When the negatively charged NV center in diamond with back-site germanium at a strain of (−0.4%, +0.6%, −0.5%) is calculated with r2SCAN energies of spin-polarised determinants, the E(S=0) − E(S=1) is 0.21 eV.
We ran r2SCAN broken-symmetry total energies on the negatively charged NV center in cubic SiC with Ge at the cap site and ¹³C and ²⁹Si abundances of 1.3% and 3.9% respectively and found that its E(S=0) − E(S=1) is 0.18 eV.